Simulation summary

HSE06 ΔSCF on r2SCAN+rVV10 geometries gives a surface Hf atom (bonded to 5 O, and to F of the adsorbate; 0.9 Å below the adsorbate-free surface's top heavy atom) beside intact adsorbed WF6 on clean m-HfO₂(001) (adsorption density 0.95 nm⁻²) (remark: its lab check passed, but had no case like this; the surface is metastable, as it has a lower form; its calibration, in a metal, may not carry over; at best metastable, as a reacted form is lower; a bond of the surface opens; less sure for a transition metal in a compound) an EB(Hf 4f7/2) (adsorbate-free surface E_vac = 0, calibrated to one experimental line) of 22.25 eV.